Computed values

Task: estimate the DFT-r2SCAN result for Si(P) (site 2 of 2) in lithium titanium pyrophosphate [P2₁] (1/8 substitution).
Answer: net spin moment of the cell 3 μB and largest spin moment on one atom 0.691 μB

Q: What does DFT-HSE06 give for neutral Hᵢ in Au1 Cs1 P1 Rb1 [P2₁/m] (32 atoms/cell) (remark: doubtful)?
A: The net spin moment of the cell is 0.500 μB and the largest spin moment on one atom is 0.023 μB.

Task: estimate the rVV10 result for P(S) (site 4 of 6) in Hf1 S3 Se1 Sn1 [P3m1] (1/18 substitution).
Answer: net spin moment of the cell 1 μB and largest spin moment on one atom 0.366 μB

Task: estimate the HSE06+D3(BJ) result for F(S) in 1T-vanadium disulfide [P3̄m1] (5.56% F doping) (remark: doubtful: the cells may differ in a second way, such as a distortion that only some of them made, so their differences needn't come from the stated change).
Answer: net spin moment of the cell 10 μB and largest spin moment on one atom 1.528 μB